First-principles data

Q: What does WC give for RuW2Ti3 [P4/mmm] (remark: doubtful: it includes the strain energy of another functional's geometry)?
A: The energy of formation is -0.23 eV per atom.

Q: What does PBEsol give for V2CPb [P63/mmc]?
A: The energy of formation is -0.26 eV per atom.

Task: estimate the HSE06 result for Pb2TeSe4S2 [C2] (remark: doubtful: it includes the strain energy of another functional's geometry).
Answer: energy of formation -0.01 eV per atom

Q: What does WC give for PbNiCa [P4/nmm]?
A: The energy of formation is -0.21 eV per atom.

Task: estimate the r2SCAN result for ordered AgTlS1.5Se0.5 [C2].
Answer: energy of formation -0.25 eV per atom

Q: What does PBEsol give for MgPbSSe [R3m]?
A: The energy of formation is -0.91 eV per atom.

Q: What does vdW-DF-C09 give for CuAl2-type CuIn2?
A: The energy of formation is 0.01 eV per atom.

Q: What does HSE06+D3(BJ) give for Nb4Se7S [R3m]?
A: The energy of formation is -1.01 eV per atom.

Task: estimate the LDA result for NiPtNb2 [P4/mmm].
Answer: energy of formation -0.41 eV per atom

Q: What does r2SCAN give for ordered Sr0.5Ca0.5SnO3 [Pmc21]?
A: The energy of formation is -2.48 eV per atom.

Q: What does mBEEF give for ZnP [P-1] (remark: doubtful: it includes the strain energy of another functional's geometry)?
A: The energy of formation is -0.13 eV per atom.

Q: What does r2SCAN give for AgPdNb4 [Cmmm]?
A: The energy of formation is -0.08 eV per atom.

Q: What does PBEsol give for CdCuNaS2 [P3m1]?
A: The energy of formation is -0.65 eV per atom.

Q: What does HSE06 give for Ti2WTa2C5 [P3m1] (remark: doubtful: it includes the strain energy of another functional's geometry)?
A: The energy of formation is -0.24 eV per atom.

Task: estimate the PET-OMAD-S (machine-learned potential) result for MoZr4 [C2/m].
Answer: energy of formation 0.03 eV per atom

Q: What does rev-vdW-DF2 give for PtTeF2 [P21/m]?
A: The energy of formation is -1.05 eV per atom.